First-principles data

crystal	symmetry	case	theory	result
(010) monoclinic SnPdCu2 surface	P21/m, #11	d_slab = 8.8 Å	DFT-PBEsol	density of states within about 0.2 eV of the Fermi level 0.366 states/eV per atom
trigonal InAgNi	P3m1, #156	-	DFT-PBEsol	bulk modulus 128 GPa